Ga₃Mg₃Li (114) (space group Cmcm, #63)
functional: r2SCAN meta-GGA
E_vac − E_F: 3.84 eV

Y₂BaSe₄ (space group Pnma, #62)
functional: evGW0
calculated band gap: 2.98 eV

Ca2PF (space group Pnma)
functional: r2SCAN meta-GGA
formation energy from the elements: -2.43 eV/atom

ZnGaAsS (space group R3m)
functional: HSE06 hybrid DFT
calculated direct band gap: 1.92 eV
calculated band gap including spin-orbit coupling: 1.81 eV

Bi₂Ni₃Se₂ (space group C2/m, #12)
functional: r2SCAN, with independent particles
Im(ñ) of the film at 193 nm: 1.67
n (film, λ = 193 nm): 1.13
thickness giving an optical density (OD) of 3 at a wavelength of 193 nm: 67 nm

NbNiLiO₄ (space group P4₁22, #91)
functional: r2SCAN+U
B_0: 110 GPa

ZnIrSc₆O (space group F4̄3m, #216)
functional: Meep, on r2SCAN
wire-grid polarisation extinction ratio for 248 nm light: 26.9 dB
wire grid polarizer transmission (248 nm): 46 %

Zn5SeS4 (space group I-4m2)
functional: r2SCAN with independent particles and HSE06's gap, at 589 nm
refractive-index anisotropy Δn at 589 nm (when below the direct energy gap): 0.001
refractive index at 589 nm (for photon energies below the direct gap): 2.42

Al5Se8 (space group F-43m)
functional: DFT (PBEsol)
formation energy from the elements: -0.76 eV/atom

PtZr₂Si₂ (121) (space group Immm, #71)
functional: r2SCAN meta-GGA
surface energy σ: 1.84 J m-2

CuNiZr₄ (112) (space group I422, #97), spin polarisation off
functional: r2SCAN meta-GGA
surface energy σ: 1.85 J m-2

mercury(II) hydroxide fluoride (Hg(OH)F) (space group P2₁2₁2₁, #19)
functional: perturbation theory (r2SCAN)
ion-clamped dielectric constant passed to AMSET: 3.5

Mg3CdS4 (space group P-43m)
functional: G0W0 with spin-orbit coupling
calculated band gap: 4.53 eV

Co5Ir (space group P-62m)
functional: r2SCAN meta-GGA
shear modulus G: 101 GPa
E-modulus: 266 GPa

Zn₂MgSe₃ (space group Cc, #9)
functional: HSE06 hybrid DFT
calculated direct band gap: 2.73 eV
theoretical density: 4.48 g/cm³
formation energy with respect to competing phases: 11 meV atom⁻¹

MnZn₄Se₄S (space group Imm2, #44)
functional: HSE06 hybrid DFT
calculated band gap: 2.69 eV

ScGa(BO3)2 (space group R-3)
functional: strained cells' stresses (r2SCAN)
longitudinal elastic constant c_l (input to AMSET): 328 GPa

Cu₃Zr₄ (107) (space group I4/mmm, #139)
functional: r2SCAN meta-GGA
E_vac − E_F: 3.79 eV

Al₂Cu₂SeS₃ (space group C2, #5)
functional: r2SCAN meta-GGA
theoretical density: 3.88 g/cm³
formation energy with respect to competing phases: 5 meV atom⁻¹
cohesive energy (E_coh): 4.21 eV/atom

PdMn₄S₈ (space group C2/m, #12)
functional: r2SCAN meta-GGA
B_0: 55 GPa

Sc3TiN4 (space group Pm-3m)
functional: r2SCAN meta-GGA
spin polarization of the current (negative for minority spin): 0.00 %
ħω_p (minimum over directions): 4.40 eV
ω_p (maximum over directions): 4.40 eV
ρ × λ: 17.8 10⁻¹⁶ Ω m²
ρλ along the best axis: 17.8 10⁻¹⁶ Ω m²
worst-axis ρλ product: 17.8 10⁻¹⁶ Ω m²

FeCuO₃ (space group R3̄, #148)
functional: r2SCAN+U
shear modulus G: 91 GPa
E-modulus: 239 GPa

FeCo2B (space group Pnma)
functional: r2SCAN, from the optical spectrum
free-carrier plasma frequency ω_p: 3.34 eV

ordered NiGe₀.₅Si₀.₅ (space group P2₁/m, #11)
functional: r2SCAN meta-GGA
second-highest principal plasma energy divided by the highest: 0.98
solar absorptivity of a planar surface: 45 %
luminous transmittance in daylight (10 nm film): 21 %
localized surface plasmon resonance quality factor −ε_1/ε_2 at 633 nm: 0.00
optical reflectance for 633 nm light: 54 %
absolute reflectance anisotropy between polarizations at 633 nm: 7 points